Calculated properties

* Ru3Ag (P4/mmm): DFT-PBEsol single-crystal elastic constant C33 322.4 GPa, single-crystal elastic constant C44 137.9 GPa, VRH Poisson's ratio 0.298, longitudinal wave speed c_L in a polycrystal 5.795 km s⁻¹, shear sound speed (polycrystalline) 3.108 km s⁻¹, Debye temperature from elastic constants 427.0 K
* ordered Na0.5Li0.5TaO3 (R3, rhombohedral): MACE-MPA-0 (machine-learned potential) G_Hill 70.67 GPa, Young's modulus E in the Hill approximation 172.7 GPa, single-crystal elastic constant C11 200.6 GPa, single-crystal elastic constant C12 41.05 GPa, single-crystal elastic constant C13 60.77 GPa, single-crystal elastic constant C33 206.3 GPa